Computed values

We ran r²SCAN+rVV10 with HSE06 band edges on a MoGe2 (001)/HgCdTe2 (100) [zincblende (110)] stack (remark: this method failed a lab check: a barrier's change between two metals on one substrate) and found that its n-type SBH is -0.35 eV and its p-type SBH is 0.78 eV.
We ran r²SCAN+rVV10 on ThP (100) on an InGaO3 (11-20) substrate (remark: this method failed a lab check: work of separation) and found that its work of separation W_sep is 2.50 J m⁻².
When BeSiN2 (010) on a BaSi2O5 (100) substrate is calculated with r²SCAN+rVV10, the work of separation W_sep is 1.04 J m⁻², the shortest distance across the interface is 1.69 Å and the interface dipole (ID) is 4.07 eV.
We ran r²SCAN+rVV10 with HSE06 band edges on Sn(100) on Li2O(110) (antifluorite structure) and found that its n-type SBH is 3.69 eV.